DFT results

crystal, symmetry, system, method, remark, result, experiment
orthorhombic Pd5Sn, "Cmmm, orthorhombic", -, PBEsol, doubtful: two programs disagree under PBEsol, n at 193 nm 1.333, -
orthorhombic Ni4Si, "Cmmm, orthorhombic", -, SOGGA, -, mean atomic volume 11.3 A^3/atom, -
triclinic ordered CuIn0.5Al0.5STe, "P1, triclinic", -, CAM-B3LYP, -, calculated E_gap 4.18 eV, -
orthorhombic ordered Mo0.5W0.5Co4Pt, "Pmn2_1, orthorhombic", (2+2) SL, r2SCAN, doubtful, N(E) within ~0.4 eV of EF 0.926 states/eV per atom; DOS spin polarization near EF -47.75 %; highest spin moment of any atom 1.879 μ_B, -
monoclinic ordered TiTe0.25S0.25Se1.5, "Pm, monoclinic", -, r²SCAN+D3(BJ), -, average bond length from Ti to its 6 closest atoms 2.559 Å, -
TaNi4Zn, F-43m, -, PBEsol, -, calculated E_gap 0.00 eV, -
cubic AlSe (aluminum monoselenide), "Fm-3m, cubic", -, HSE06, -, mean atomic volume 19.9 A^3/atom, -
Mn6CoNi, P-6m2, 1 + 1 superlattice, MEAM (force field), -, bulk modulus K 150 GPa, -
trigonal ordered Ba0.5Sr0.5At2, "P-3m1, trigonal", (2+2) SL, PET-MAD-S 1.6+D3(BJ) (machine-learned potential), -, formation energy -1.80 eV atom⁻¹, -
tetragonal ordered Ba0.5Sr0.5CdSb2, "P4/nmm, tetragonal", (2+2) SL, r2SCAN, -, formation energy -0.72 eV atom⁻¹, -
Pt2Si, I4/mmm, -, PET-OMat-S (machine-learned potential), -, formation energy -0.72 eV atom⁻¹, "formation enthalpy = -213 kJ/mol, or -0.737 eV/atom (298 K)"
rhombohedral Ti3V3MoFe, "R3, rhombohedral", (1+1) SL, PBEsol, -, mean atomic volume 14.0 A^3/atom, -
Ti6TaNb, P21/m, 2 + 2 superlattice, PET-OMAD-S (machine-learned potential), doubtful: it relaxed to a cell whose proportions differ from the given one's by over 8%, mean atomic volume 17.0 A^3/atom, -
orthorhombic TlRbLi2TeSe, "Pmm2, orthorhombic", (3+3) SL, r2SCAN, -, directional harmonic mean hole mass ⟨1/mh*⟩⁻¹ 0.557 m_e, -
tetragonal CaO2 (calcium peroxide), "I4/mmm, tetragonal", -, HSE06, doubtful: two programs disagree under PBEsol, directional harmonic mean hole mass ⟨1/mh*⟩⁻¹ 1.867 m_e, -
monoclinic ordered Mg0.5Cd0.5Se, "C2/m, monoclinic", -, MACE-MPA-0 (machine-learned potential), -, formation energy -0.85 eV atom⁻¹, -
tetragonal RbBrF, "I4/mmm, tetragonal", -, evGW@r²SCAN, -, calculated E_gap 6.41 eV, -
monoclinic Sr3CaCuAgSb2, "Pm, monoclinic", (2+2) SL, MACE-MPA-0 (machine-learned potential), -, formation energy -0.61 eV atom⁻¹, -
orthorhombic ordered AlSb0.5As0.5, "Cmmm, orthorhombic", (1+1) SL, sX-LDA, -, absorption edge at α = 10 μm⁻¹ 2.689 eV; reflectance at 589 nm 31.35 %; n at 589 nm 3.543; Im(ñ) at 589 nm 0.076; n at 193 nm 1.113; Im(ñ) at 193 nm 2.556, -
tetragonal ordered Zr0.5Ti0.5MnCoGa, "P-4m2, tetragonal", (1+1) SL, mBEEF, doubtful, magnetic moment 1.01 μ_B/atom, -
monoclinic Pd2NiPtSi2, "P2_1/m, monoclinic", (2+2) SL, PBEsol, -, formation energy -0.71 eV atom⁻¹, -
orthorhombic TaVNi6, "Pmm2, orthorhombic", (1+1) SL, TM, -, N(E) within ~0.4 eV of EF 0.767 states/eV per atom, -
trigonal ordered Cd0.5Hg0.5Te, "P3m1, trigonal", (3+3) SL, Stillinger-Weber (force field), -, bulk modulus K 42 GPa, -
SnZnS2, -, "2D sheet, 180°-twisted bilayer, S-on-S stacking", r2SCAN, doubtful, workfunction 3.26 eV, -